DFT results

- Mg2Si3 (Pnnm): PET-OMat-S (machine-learned potential) formation energy 0.24 eV per atom
- CaCuAl (P4/nmm, No. 129), on the lattice of CaPtAl: r²SCAN mean distance to the nearest neighbour 2.728 Å, mean distance from the Cu site to its 4 nearest neighbours 2.508 Å